r²SCAN+rVV10 predicts that C18H16CuNa2O16 in P-1, triclinic has a stiffness coefficient c45 of 6.4 GPa, a stiffness coefficient c46 of -3.6 GPa and a stiffness coefficient c56 of -7.0 GPa.

r²SCAN predicts that CaAu3Si2 in C2/m has a resistivity–mean free path product along the worst axis of 30.1 ×10⁻¹⁶ Ω m².

r²SCAN+rVV10 gives (I2)(AsF6) in C2/m an average Bader volume of As of 5.0 Å3, an average Bader volume of I of 36.0 Å3 and an average Bader volume of F of 15.3 Å3.

r²SCAN+rVV10 predicts that Hf3Se2 in I4/mmm, tetragonal has a stiffness coefficient c11 of 200 GPa, a stiffness coefficient c12 of 104 GPa, a stiffness coefficient c13 of 29.2 GPa, a stiffness coefficient c33 of 57.1 GPa, a stiffness coefficient c44 of 36.5 GPa and a stiffness coefficient c66 of 128 GPa.

r²SCAN+rVV10 gives HgC4N2H4Br2 in Imma, orthorhombic a density-of-states mass of conduction electrons of 5.2 mₑ, an effective conduction band density of states (300 K) of 2.9e+20 cm^-3, an energy of the next conduction band above the lowest one of 0.31 eV, an effective mass of holes of 0.97 mₑ, an effective hole mass for density of states calculations of 2.4 mₑ and an effective density of states in the valence band at 300 K of 9.6e+19 cm^-3.

r²SCAN predicts that Cr2BaRb2O8 in R-3m, rhombohedral has an average Bader volume of Rb of 23.3 Å3, an average Bader volume of Ba of 24.3 Å3, an average Bader volume of Cr of 7.1 Å3 and an average Bader volume of O of 16.4 Å3.

r²SCAN+rVV10 gives RbBaTaS4 in Pnma an elastic shear modulus of 11.6 GPa, a tensile modulus of 30.8 GPa, a ν of 0.33, a mass per unit volume of 4.33 g/cc, an incompressibility K of 29.6 GPa and an elastic anisotropy (universal index) of 3.5.

r²SCAN+U gives LiFeAlF6 in P42nm a mean Bader charge on lithium atoms of 0.93 e, a mean Bader charge on iron atoms of 1.62 e, a mean Bader charge on aluminum atoms of 2.64 e and a mean Bader charge on fluorine atoms of -0.86 e.

r²SCAN+rVV10 predicts that Pu2PaLi3Te6 in C2/m, monoclinic has a mean Bader charge on lithium atoms of 0.91 e, a mean Bader charge on protactinium atoms of 1.87 e, a mean Bader charge on plutonium atoms of 1.50 e and a mean Bader charge on tellurium atoms of -1.27 e.

r²SCAN predicts that In3Ca4Ge in Pmm2, orthorhombic has a mean Bader charge on calcium atoms of 1.36 e, a mean Bader charge on indium atoms of -1.26 e and a mean Bader charge on germanium atoms of -1.65 e.

r²SCAN+rVV10 predicts that La2BaTe3 in P-3m1, trigonal has a mean Bader charge on barium atoms of 1.32 e, a mean Bader charge on lanthanum atoms of 1.53 e and a mean Bader charge on tellurium atoms of -1.46 e.

r²SCAN gives UPH in P-6m2, hexagonal a reflectivity (450 nm) of 44 %, a reflectivity (550 nm) of 39 %, a reflectivity (633 nm) of 43 % and a reflectivity (650 nm) of 42 %.

r²SCAN+rVV10 gives Ca4AsBr5 in C2/m, monoclinic a number of 4s electrons per arsenic atom in filled states of 1.8, a VBM-referenced center of mass of the occupied As 4s partial DOS of -9.09 eV, a number of 4p electrons per arsenic atom in filled states of 5.1, a VBM-referenced center of mass of the occupied As 4p partial DOS of -0.85 eV, a number of 4p electrons per bromine atom in filled states of 5.7 and a VBM-referenced center of mass of the occupied Br 4p partial DOS of -3.68 eV.

r²SCAN+U+rVV10 gives V3SnCl8 in R-3m, rhombohedral a V-projected spin moment magnitude from a calculation with spin-orbit coupling of 2.52 Bohr magnetons.

r²SCAN+rVV10 predicts that Rb5OBrCl2 in Immm, orthorhombic has a density-of-states mass of conduction electrons of 0.43 mₑ, an effective conduction band density of states (300 K) of 7.1e+18 cm^-3, an energy of the next conduction band above the lowest one of 1.63 eV, an effective mass of holes of 1.3 mₑ, an effective hole mass for density of states calculations of 6.7 mₑ and an effective density of states in the valence band at 300 K of 4.4e+20 cm^-3.

HSE06 predicts that ZnNdFrSe3 in Cmcm, orthorhombic (remark: 4f levels left out) has a calculated min. direct gap of 2.86 eV, a calculated electronic band gap Eg with SOC included of 2.74 eV and a calculated minimum vertical band gap in the presence of SOC of 2.74 eV.

r²SCAN+rVV10 gives C8H8Cu2Mo4N4O13 in P-1, triclinic a volume of 11.6 Å³ per atom.

r²SCAN gives Sn5InMg4 in P4/mmm, tetragonal an imaginary part of the dielectric constant due to interband transitions at 3 eV of 8.2 and an imaginary part of the dielectric constant due to interband transitions at 5 eV of 2.2.

r²SCAN gives In5Ni2La in Immm, orthorhombic a volume of 21.5 Å³ per atom.

r²SCAN gives the 193Ir Mössbauer effect in IrRhNbMg in F-43m, cubic an iridium isomer shift referenced to metallic iridium of 1.21 mm/s and a Mössbauer quadrupole splitting of iridium of 0.00 mm/s.

r²SCAN+rVV10 shifted to the HSE06 gap gives AlInSrTe4 in P4/nbm, tetragonal a calculated absorption onset relative to the band gap of 0.35 eV, a threshold energy for direct absorption of 10 per micrometer of 2.49 eV, an absorption coefficient at 589 nm from direct transitions of 2.5 per μm and a η_max of an ideal 0.5 μm thick solar cell (direct transitions only) of 20.1 %.

r²SCAN gives Pd4CaSi2 in P4_2/mnm, tetragonal a real part of the dielectric constant at a wavelength of 633 nm of -10 and an ε″(633 nm) of 17.

r²SCAN+rVV10 gives thallium trichlorostannate (TlSnCl3) in R-3, rhombohedral a closest Sn–Cl contact distance of 2.59 Å and a closest Tl–Cl contact distance of 3.14 Å.

r²SCAN gives β-beryllium dichloride a stiffness coefficient c11 of 22.1 GPa, a stiffness coefficient c12 of -3.5 GPa, a stiffness coefficient c13 of 8.7 GPa, a stiffness coefficient c33 of 24.8 GPa, a stiffness coefficient c44 of 10.6 GPa and a stiffness coefficient c66 of 7.8 GPa.

r²SCAN gives Zn2RhSr in Cmcm, orthorhombic a real part of the dielectric constant at a wavelength of 633 nm of -8.0 and an ε″(633 nm) of 16.

r²SCAN gives Ir5In7 in I4mm a closest Ir–In contact distance of 2.62 Å and a distance between nearest iridium atoms of 2.71 Å.

r²SCAN predicts that InHf4C2P in P-6m2, hexagonal has an imaginary part of the dielectric constant due to interband transitions at 0.5 eV of 11, an imaginary part of the dielectric constant due to interband transitions at 0.75 eV of 22, an imaginary part of the dielectric constant due to interband transitions at 1 eV of 13, an imaginary part of the dielectric constant due to interband transitions at 1.25 eV of 12, an imaginary part of the dielectric constant due to interband transitions at 1.5 eV of 19 and an imaginary part of the dielectric constant due to interband transitions at 2 eV of 16.

r²SCAN+rVV10 gives InSbS2 in R-3m, rhombohedral an imaginary part of the dielectric constant due to interband transitions at 0.5 eV of 0.00, an imaginary part of the dielectric constant due to interband transitions at 0.75 eV of 0.03, an imaginary part of the dielectric constant due to interband transitions at 1 eV of 0.46, an imaginary part of the dielectric constant due to interband transitions at 1.25 eV of 1.0, an imaginary part of the dielectric constant due to interband transitions at 1.5 eV of 2.3 and an imaginary part of the dielectric constant due to interband transitions at 2 eV of 9.4.

r²SCAN predicts that Ir3Sr in R-3m, rhombohedral has a density of states at the Fermi energy including spin-orbit interaction of 1.04 per eV per atom.

r²SCAN gives V6BC3 in P2_1/m, monoclinic an imaginary part of the dielectric constant due to interband transitions at 0.5 eV of 63, an imaginary part of the dielectric constant due to interband transitions at 0.75 eV of 50, an imaginary part of the dielectric constant due to interband transitions at 1 eV of 41, an imaginary part of the dielectric constant due to interband transitions at 1.25 eV of 36, an imaginary part of the dielectric constant due to interband transitions at 1.5 eV of 32 and an imaginary part of the dielectric constant due to interband transitions at 2 eV of 25.

r²SCAN gives AuAgTi2 in Pmma, orthorhombic a number of 3d electrons per titanium atom in filled states of 2.9, an EF-referenced center of mass of the occupied Ti 3d partial DOS of -1.41 eV, a number of 4d electrons per silver atom in filled states of 9.7, an EF-referenced center of mass of the occupied Ag 4d partial DOS of -5.34 eV, a number of 5d electrons per gold atom in filled states of 9.6 and an EF-referenced center of mass of the occupied Au 5d partial DOS of -5.22 eV.

r²SCAN gives ordered Ga0.2Al0.8P in Imm2, orthorhombic an average Bader volume of Ga of 14.8 Å3, an average Bader volume of Al of 6.3 Å3 and an average Bader volume of P of 33.0 Å3.